According to DFT (r2SCAN), tetragonal La2PdIn8 [P4/mmm] has a volume of 25.5 Å³/atom.